We ran rVV10 on PdSnSe4 in P2/m and found that its lowest ω$_{opt}$(Γ) (< 0 if imaginary) is 78.49 cm^-1.

We ran DFT (PBEsol) on yttrium hafnium phosphide (YHfP$_{2}$) in R$\bar{3}$m, #166 and found that its lowest ω$_{opt}$(Γ) (< 0 if imaginary) is 128.9 cm^-1.

We ran MACE-MPA-0 (machine-learned potential) on titanium tungsten aluminum carbide (Ti$_{3}$WAl$_{2}$C$_{2}$) in P3m1, #156 and found that its lowest ω$_{opt}$(Γ) (< 0 if imaginary) is 84.76 cm^-1.

When La$_{2}$PtAl intermetallic in R3m, #160 is calculated with DFT (PBEsol), the lowest ω$_{opt}$(Γ) (< 0 if imaginary) is 83.21 cm^-1.